DFT results

ordered Rb0.5K0.5H (R-3m), (11-20) slab, 4.1 Å film
functional: PET-OMAD-S (machine-learned potential)
surface energy: 0.24 J/m²

FeGaF5 (C2/m)
functional: GGA-PBE
density: 3.937 g/cm³
mean distance to the nearest neighbour: 1.912 Å
mean distance from Ga to its 6 nearest neighbours: 1.911 Å

ordered HfTa0.5Nb0.5Te4 (C2/m)
functional: r2SCAN+D3(BJ)
volume: 28.4 Å³ per atom

ordered Hf0.875Zr0.125C (C2/m), N substituting for C (site 3 of 5), 12.5% N
functional: GGA-PBEsol
density of states within about 0.4 eV of the Fermi level: 0.154 states/eV per atom

TaWSSe3 (P3m1), Bi substituting for S, 1 in 4
functional: PET-OMAD-S (machine-learned potential)
remark: doubtful: it includes the strain energy of another functional's geometry
substitution energy: 2.64 eV

rutile zinc fluoride (P42/mnm), (110) slab, 13.3 Å film
functional: GGA-PBE
electron affinity: 5.10 eV

tungsten phosphide (P-6m2), B substituting for P, 1 in 18
functional: GGA-PBEsol
lattice constant a: 3.195 Å
lattice constant c: 3.184 Å
mean distance from the doped site to its 6 nearest neighbours: 2.366 Å
change in volume per atom: -1.242 %

Ge2Si (Imma), As substituting for Ge (next to 4 Ge), 1 in 20
functional: GGA-PBE
calculated widest gap near the Fermi level: 0.425 eV
calculated gap between filled and empty levels: 0.000 eV

monoclinic gallium oxide, (001) slab, 16.8 Å film
functional: rev-vdW-DF2
electron affinity: 5.78 eV
expt.: Ga2O3 (C2/m): electron affinity = 4 eV (approximate)

In3Al2PAs4 (Cm), neutral P-on-As antisite (next to 1 Al and 3 In), 30-atom cell, from the pure elements
functional: WC
remark: doubtful: it includes the strain energy of another functional's geometry
formation energy: -0.17 eV

3R-MoS2 (R3m), sheet, 3 layers
functional: LAK
mean electron effective mass: 0.45 electron masses

BeZnS2 (P3m1), neutral S-on-Be antisite, under -3% of biaxial strain in the (0001) plane, 36-atom cell
functional: GGA-PBE
calculated widest gap near the Fermi level: 1.006 eV
calculated gap between filled and empty levels: 1.006 eV

MgCdSn2O6 (R3)
functional: MACE-MPA-0 (machine-learned potential)
formation energy: -1.91 eV per atom

SiO2, (001) film, about 8 Å thick, with Hf for the outermost Si
functional: r²SCAN
ionization potential: 2.71 eV

cubic gadolinium oxide, Y substituting for Gd (site 2 of 2), 1 in 16
functional: GGA-PBEsol
lattice constant a: 10.71 Å
mean distance from the doped site to its 6 nearest neighbours: 2.280 Å
change in volume per atom: -0.304 %

zinc, (0001) film, about 7 Å thick, with Al for the outermost Zn
functional: WC
density of states within about 0.2 eV of the Fermi level: 0.475 states/eV per atom

Sr2Pd4BiAsP2 (Amm2)
functional: GGA-PBEsol
formation energy: -0.76 eV per atom

SrCaSi (Pnma), (010) slab, 7.3 Å film
functional: GGA-PBEsol
mean distance to the nearest neighbour: 2.947 Å
distance between the film's outermost nuclei: 5.872 Å
shortest distance between two atoms: 2.849 Å

B2 cesium bromide
functional: GGA-PBEsol
volume: 38.0 Å³ per atom

LaIrSi3 (I4mm), (100) slab, 6.4 Å film
functional: r²SCAN
remark: doubtful
density of states within about 0.2 eV of the Fermi level: 0.339 states/eV per atom

Pb3S2Se (P-3m1)
functional: PET-MAD-S 1.6 (machine-learned potential)
shear modulus (Hill average): 25.57 GPa
Young's modulus (Hill average): 66.13 GPa
elastic constant C11: 86.37 GPa
elastic constant C12: 30.92 GPa
elastic constant C13: 43.10 GPa
elastic constant C33: 72.70 GPa

Ta3As2P (Imm2), (010) slab, 5.1 Å film
functional: GGA-PBEsol
work function: 4.74 eV

anatase titanium dioxide, (110) slab, 6.7 Å film
functional: GGA-PBE
remark: doubtful: it includes the strain energy of another functional's geometry
surface energy: 1.21 J/m²
expt.: TiO2 (anatase, I41/amd): mean surface energy = 0.7 J/m²

tantalum pentoxide (Cmmm), (010) slab, 13.0 Å film
functional: GGA-PBE
electron affinity: 4.46 eV
expt.: Ta2O5 (phase not stated): electron affinity = 3.3 eV

ordered W0.5Mo0.5S0.5Te1.5 (P3m1), neutral Mo-site vacancy, 24-atom cell
functional: rVV10
remark: doubtful: the moment doesn't fit the electron count, so bands are partly filled on this k-mesh
net spin moment of the cell: 0.683 μB
largest spin moment on one atom: 0.143 μB

InGaO3 (R-3), (0001) surface, 9.4 Å film
functional: HSE06@PBE
calculated smallest direct gap: 3.443 eV
expt.: bulk InGaO3 (β-Ga2O3 type, C2/m): band gap = 3.3 eV (approximate)

NiSi2 (Fm-3m), (111) surface, 12.4 Å film
functional: PET-OMat-S (machine-learned potential)
surface energy: 1.11 J/m²

ordered Al0.25Ga0.75P (P-42m), under +2.4% of biaxial strain in the (001) plane
functional: GGA-PBEsol
lattice constant a: 5.576 Å
lattice constant c: 5.318 Å

TiPtSi (Pnma), As substituting for Si, 25% As
functional: r²SCAN
lattice constant a: 6.387 Å
lattice constant b: 3.818 Å
lattice constant c: 7.399 Å
mean distance from the doped site to its 9 nearest neighbours: 2.639 Å
change in volume per atom: 1.787 %

ThCr2Si2 (I4/mmm), neutral H interstitial, 25-atom cell
functional: GGA-PBEsol
largest shift of a host atom: 0.194 Å

TaSiC2 (P63mc)
functional: MACE-MPA-0 (machine-learned potential)
shear modulus (Hill average): 55.70 GPa
Young's modulus (Hill average): 150.0 GPa
elastic constant C11: 267.5 GPa
elastic constant C12: 115.3 GPa
elastic constant C13: 117.5 GPa
elastic constant C33: 234.2 GPa

TiNb2CN2 (Imm2), Hf substituting for Nb (site 1 of 2), 25% Hf
functional: PBEsol+SOC
density of states within about 0.4 eV of the Fermi level: 0.373 states/eV per atom